First-principles data

- bare Al(111), F atom (bonded to W, and to Al of the surface; one of 3 alike) of intact adsorbed WF6, coverage 0.91 per nm²: r2SCAN+rVV10 (remark: partly dissociated, with a bond stretched by over 18%; at best metastable, as a reacted form is lower) r(F-W) 2.21 Å, interatomic distance of the F-Al bond (adsorbate to substrate) 1.81 Å, z − z(top heavy atom of the adsorbate-free surface) 2.0 Å